Q: What does r²SCAN+rVV10 give for melt-quenched amorphous hafnium zirconium yttrium oxynitride (Hf0.76Zr0.17Y0.07O0.843N0.748) (remark: a learned potential made the glass)?
A: The specific heat capacity in the harmonic approximation at 100 K is 0.117 J/g·K, the specific heat capacity in the harmonic approximation at 150 K is 0.171 J/g·K, the specific heat capacity in the harmonic approximation at 200 K is 0.214 J/g·K, the specific heat capacity in the harmonic approximation at 250 K is 0.247 J/g·K, the specific heat capacity in the harmonic approximation at 300 K is 0.270 J/g·K and the specific heat capacity in the harmonic approximation at 400 K is 0.301 J/g·K.

Task: estimate the r²SCAN+rVV10 result for amorphous Si62Al18P13Mg7 oxide (remark: a learned potential made the glass).
Answer: specific heat capacity in the harmonic approximation at 100 K 0.269 J/g·K, specific heat capacity in the harmonic approximation at 150 K 0.423 J/g·K, specific heat capacity in the harmonic approximation at 200 K 0.551 J/g·K, specific heat capacity in the harmonic approximation at 250 K 0.659 J/g·K, specific heat capacity in the harmonic approximation at 300 K 0.748 J/g·K and specific heat capacity in the harmonic approximation at 400 K 0.884 J/g·K